First-principles data

## tetragonal CoRh in P4/mmm
SCAN results
net magnetization: 1.04 μB/atom

## rhombohedral Y2CoAl6Si4 in R-3m
GGA-PBE results
net magnetization: 0.00 μB/atom

## SmAsO4 in I41/a, -3.6% uniaxial strain along [100]
GGA-PBEsol results
net magnetization: 0.83 μB/atom

## cubic Pb2NiMoO6 in Fm-3m
LAK results
net magnetization: 0.20 μB/atom

## rhombohedral Fe4Pd2AlBi in R3m
revPBE results
net magnetization: 1.39 μB/atom

## Sc4FeAu9Si7 in P-6
GGA-PBE results
net magnetization: 0.16 μB/atom

## Co3Ni2Cu3Al8 in Pmm2, at 5 GPa
r²SCAN results
net magnetization: 0.10 μB/atom

## B2 NiMn, (001)-plane biaxial strain: +2%
GGA-PBE results
net magnetization: 2.22 μB/atom

## TaNb2TiCo8 in P3m1, +1.5% uniaxial strain along [0001], other dimensions held
GGA-PBE results
net magnetization: 0.34 μB/atom

## monoclinic Fe2CoNi in Cm
GGA-PBE results
net magnetization: 1.85 μB/atom

## hexagonal CoCu in P6_3/mmc, (0001) biaxial strain, ε_∥ = +1.5%, ε_⊥ = 0
AM05 results
net magnetization: 0.77 μB/atom

## tetragonal CuGe2Sn3O6 in P4mm
LDA results
net magnetization: 0.00 μB/atom

## monoclinic HfCu3O4 in P2/m, at 1.5 GPa
r²SCAN results
net magnetization: 0.12 μB/atom

## orthorhombic Ba2GdInSe5 in Cmc2_1
PBE+U results
net magnetization: 0.78 μB/atom

## tetragonal perovskite SrRuO3 in I4/mcm, (001)-plane biaxial strain: -0.8%
GGA-PBE results
net magnetization: 0.37 μB/atom
measured: unstrained SrRuO3 (perovskite): saturation moment per atom 0.32 μB (approximate, ground state)

## trigonal ReTe2 in P-3m1
LDA (VWN) results
net magnetization: 0.30 μB/atom

## monoclinic PtRhCo2 in P2/m
LDA results
net magnetization: 1.11 μB/atom

## monoclinic BiFeTa2O8 in Cm, uniaxial strain ε = -1% along [010]
GGA-PBEsol results
net magnetization: 0.42 μB/atom

## rhombohedral TaMnB4 in R3m, (0001) biaxial strain, ε_∥ = +2%, ε_⊥ = 0
GGA-PBE results
net magnetization: 0.26 μB/atom

## orthorhombic MnSe in Cmcm
GGA-PBEsol results
net magnetization: 0.00 μB/atom

## Ca3NiTaO7 in I4mm
PBE+U results
net magnetization: 0.08 μB/atom

## monoclinic Li3AuCr2O6 in C2/m
r²SCAN results
net magnetization: 0.00 μB/atom

## orthorhombic KMnInF6 in Imma
PBE+U results
net magnetization: 0.00 μB/atom

## SrMnO3 in C2221
GGA-PBEsol results
remark: not the ground state
net magnetization: 0.60 μB/atom

## cubic Ru3Si in Fm-3m
revPBE results
net magnetization: 0.41 μB/atom

## CrCo2Al in Fm-3m
LDA results
net magnetization: 0.75 μB/atom
measured: saturation moment per atom 0.388 μB (ground state)

## tetragonal MnFeCo3Pt3 in P4mm
AM05 results
net magnetization: 1.39 μB/atom

## tetragonal Sr3CrO4F in I4/mcm
PBE+U results
net magnetization: 0.00 μB/atom

## ScFeCl6, atomically thin sheet, ε_biax = +2% in plane
rSCAN results
net magnetization: 0.62 μB/atom

## TiVSe2Te2, sheet
GGA-PBEsol results
net magnetization: 0.21 μB/atom

## rhombohedral Ni3Sn in R-3m
GGA-PBE results
net magnetization: 0.27 μB/atom

## Sr5V3Mn2O15 in P-3m1
r²SCAN results
net magnetization: 0.36 μB/atom